tetragonal Gd₂AgAu₂ in #107 / r2SCAN meta-GGA / formation energy: -0.66 eV per atom
cubic TaRuSb in #216 / r2SCAN meta-GGA / computed bandgap energy: 0.86 eV